DFT results

Formula; Space group; Theory; Remark; me* [m_0]
monoclinic KLaRbSTe3Y; Pm, No. 6; DFT (r2SCAN); doubtful; 0.55